Computed values

| Formula | Space group | Functional | Heat of formation [eV atom⁻¹] | expt. |
|---|---|---|---|---|
| LiRhNiIn | F-43m | r²SCAN+rVV10 | -0.24 | - |
| Ga2GeS | I-42d | GAM | -0.26 | - |
| LaS2 | C2/m | RPA@r²SCAN | -2.09 | LaS2 (phase not stated): formation enthalpy -145 kcal/mol (298 K) |
| Na$_{2}$ThP$_{2}$ | P$\bar{3}$m1, trigonal | PET-OMat-S (machine-learned potential) | -0.87 | - |